First-principles data

At the PET-OMat-S (machine-learned potential) level, monoclinic NbCr3C4 (space group C2/m, #12) shows a bulk elastic modulus of 208 GPa. According to PET-MAD-S 1.6+D3(BJ) (machine-learned potential), orthorhombic ZnIn2Se4 (space group Aem2, #39) has a bulk elastic modulus of 37 GPa. At the PET-MAD-S 1.6 (machine-learned potential) level, trigonal ordered In0.75Ga0.25As0.5Sb0.5 (space group P3m1, #156) shows a bulk elastic modulus of 51 GPa. At the MACE-MPA-0 (machine-learned potential) level, MnFeCo (space group I4mm) shows a bulk elastic modulus of 94 GPa. At the DFT (PBE) level, cubic ordered Mg0.75Zn0.25O (space group P-43m, #215) shows a bulk elastic modulus of 119 GPa. At the DFT (PBE) level, tetragonal ordered Ta0.5Nb0.5Ru (space group P4/mmm, #123) shows a bulk elastic modulus of 234 GPa. At the DFT (PBEsol) level, β-Sn3N4 shows a bulk elastic modulus of 117 GPa. Experimentally, Sn3N4 (γ, spinel, Fd-3m) has a bulk modulus of 149 GPa (equation of state). According to PET-OMAD-S (machine-learned potential), trigonal La2MgIn9 (space group P-3m1, #164) has a bulk elastic modulus of 46 GPa. At the PET-MAD-S 1.6+D3(BJ) (machine-learned potential) level, monoclinic Cd4Zn2Te3S3 (space group C2, #5) shows a bulk elastic modulus of 52 GPa. According to DFT (PBEsol), triclinic Si3GeCSn (space group P1, #1) has a bulk elastic modulus of 97 GPa. At the PET-OMAD-S (machine-learned potential) level, tetragonal SnSi2CGe2 (space group I-4m2, #119) shows a bulk elastic modulus of 90 GPa. At the rigid-ion Morse (force field) level, Sn2SiGeO8 (space group Immm) shows a bulk elastic modulus of 244 GPa. According to MEAM (force field), orthorhombic Co3Cu2 (space group Immm, #71) has a bulk elastic modulus of 160 GPa. According to SevenNet-0 (machine-learned potential), monoclinic RuNiGeSi (space group P21, #4) has a bulk elastic modulus of 150 GPa. At the PET-OMat-S (machine-learned potential) level, MnFe2Co2 (space group C2/m) shows a bulk elastic modulus of 137 GPa. At the DFT-LDA level, cubic ordered Sn0.375Si0.125Ge0.5 (space group P-43m, #215) shows a bulk elastic modulus of 61 GPa. According to DFT (PBEsol), Li2TaNbO6 (space group Amm2) has a bulk elastic modulus of 74 GPa. According to PET-MAD-S 1.6 (machine-learned potential), orthorhombic HfTaNbC3 (space group Imm2, #44) has a bulk elastic modulus of 257 GPa. According to DFT (PBE), trigonal PtNiSi (space group P3m1, #156) has a bulk elastic modulus of 167 GPa. At the PET-OMat-S (machine-learned potential) level, monoclinic ordered MnSi0.5Ge0.5 (space group P21, #4) shows a bulk elastic modulus of 109 GPa. At the SevenNet-l3i5 (machine-learned potential) level, rhombohedral ordered Na0.5Li0.5Ta0.5Nb0.5O3 (space group R3, #146) shows a bulk elastic modulus of 89 GPa. According to SevenNet-0 (machine-learned potential), rhombohedral Li3ZnSn (space group R3m, #160) has a bulk elastic modulus of 37 GPa. At the MACE-MPA-0 (machine-learned potential) level, Ni2CuSn (space group Ama2) shows a bulk elastic modulus of 140 GPa. At the MACE-MPA-0 (machine-learned potential) level, SbPbAsO6 (space group P312) shows a bulk elastic modulus of 99 GPa.